{"formula": "CrPd₅P", "sg": "P4/mmm, tetragonal", "xc": "HISS", "near-Fermi-level density of states (DOS, window half-width ≈ 0.4 eV) [states/eV per atom]": 0.227, "near-EF spin polarization [%]": 31.69, "largest on-site spin moment [μ_B]": 3.593}
{"formula": "ordered In₀.₅Ga₁.₅NAs", "sg": "Pm, monoclinic", "xc": "r2SCAN", "a [Å]": 6.075, "cell length b [Å]": 3.660, "unit cell dimension c [Å]": 6.386}
{"formula": "Sc2In2S", "sg": "R-3m", "case": "(11-20) surface, 5.2 Å film", "xc": "PET-MAD-S 1.6 (machine-learned potential)", "specific surface energy [J/m²]": 0.92}
{"formula": "Mg₂YAg", "sg": "Cmcm, orthorhombic", "case": "point defect Ti_Y, substitution level 1/8", "xc": "PBEsol", "near-Fermi-level density of states (DOS, window half-width ≈ 0.4 eV) [states/eV per atom]": 0.679, "near-EF spin polarization [%]": 5.70, "largest on-site spin moment [μ_B]": 1.203}
{"formula": "SrPbHf₂O₆", "sg": "Cm, monoclinic", "xc": "HSE06", "formation energy [eV atom⁻¹]": -2.98}
{"formula": "Pt₂AgB", "sg": "P2₁/m, monoclinic", "case": "(1 1 0) face, thickness t = 12.5 Å", "xc": "r2SCAN+SOC", "remark": "doubtful: it includes the strain energy of another functional's geometry", "specific surface energy [J/m²]": 1.45}
{"formula": "ordered In₀.₆Ga₀.₄P₀.₆Sb₀.₄", "sg": "Cm, monoclinic", "case": "point defect Hg_Ga (next to 2 P and 2 Sb), substitution level 1/6", "xc": "r2SCAN", "a [Å]": 14.16, "cell length b [Å]": 4.160, "unit cell dimension c [Å]": 10.44, "mean dopant–neighbour distance over the 4 closest atoms [Å]": 2.670, "relative change in volume per atom [%]": 0.837}
{"formula": "ordered SnS₀.₅Se₁.₅", "sg": "Cm, monoclinic", "case": "two-dimensional crystal, 2-layer slab", "xc": "r2SCAN+D3(BJ)", "remark": "doubtful", "E_vac − E_VBM [eV]": 6.24}
{"formula": "MgZn2Te3", "sg": "Cc", "case": "(010) surface, 13.2 Å film", "xc": "HSE12s", "E_vac − E_CBM [eV]": 3.08}
{"formula": "ZrCuSi₂", "sg": "P4/nmm, tetragonal", "case": "point defect Si_Cu⁰, calculated in a cell of 32 atoms", "xc": "r2SCAN", "mean radial displacement of the defect's first coordination shell (positive outward) [Å]": 0.025, "largest displacement of a host atom [Å]": 0.124}
{"formula": "C54 TiGe₂", "case": "(0 0 1) face, thickness t = 8.7 Å", "xc": "PBEsol", "specific surface energy [J/m²]": 1.77}
{"formula": "B19 TiPd", "sg": "Pmma, orthorhombic", "case": "(1 0 0) face, thickness t = 13.6 Å", "xc": "EAM (force field)", "specific surface energy [J/m²]": 1.39}
{"formula": "Ga2Al2NP3", "sg": "Pm", "case": "Si substituting for Al (site 1 of 4), 1 in 8", "xc": "PBEsol", "substitution energy [eV]": 0.69}
{"formula": "Pd₄Bi₃", "sg": "I4/mmm, tetragonal", "case": "(1 0 1) face, thickness t = 10.4 Å", "xc": "HSE03", "near-Fermi-level density of states (DOS, window half-width ≈ 0.2 eV) [states/eV per atom]": 0.382}
{"formula": "Ta8CoNi3Al12", "sg": "R-3m", "xc": "r2SCAN", "atomic volume [A^3/atom]": 14.6}
{"formula": "Rb₃Tl₃Cl₂Br₄", "sg": "Cm, monoclinic", "xc": "PBEsol", "formation energy [eV atom⁻¹]": -1.41}